SiH2F2(a) → SiH2F(a) + F(a) on Ti5Si3(0001)-Si/Ti by rev-vdW-DF2 (remark: the program warned about an electronic state; the barrier may be too low, as DFT didn't follow the whole path) => fluorine-silicon distance in the activated complex (bond being broken) 2.26 Å, magnitude of the imaginary frequency at the transition state in the rigid-slab approximation 150 cm⁻¹, net Bader charge on the adsorbate in the activated complex -1.23 e, zero-point vibrational energy correction to the forward reaction barrier -0.04 eV
F–Si bond scission of SiF* to F* + Si* over Pt(111) by rev-vdW-DF2 (remark: the saddle has no imaginary mode on a rigid slab) => fluorine-silicon distance in the activated complex (bond being broken) 2.83 Å, net Bader charge on the adsorbate in the activated complex 0.64 e, zero-point vibrational energy correction to the forward reaction barrier -0.04 eV